DFT results

Within LAK on r2SCAN geometries, an O atom (bonded to 1 In and 2 Ga at 1.90 to 2.30 Å) in a-In-Ga-O (cation ratio In:Ga = 1:1) (pristine structure from quench run 8) (remark: such values missed their lab check; a learned potential made the glass) is found to have a ¹⁷O NMR quadrupolar coupling parameter C_Q of 4.96 MHz.